DFT results

At the hybrid DFT (HSE06) level, substitutional selenium on the oxygen site in monoclinic hafnium(IV) oxide (P21/c) (on the O site with 4 Hf neighbours at a mean 2.20 Å, net spin 0 μB at charge +6 and 1 μB at charge +5, in a metastable form at charge +6) (remark: it has rearranged away from the named sites; one charge is never the lowest (negative U); an unsure charge correction; the host also self-traps holes; such energies were too low in their lab check) shows a vertical photoionization energy (hole release from charge +6) of 3.77 eV.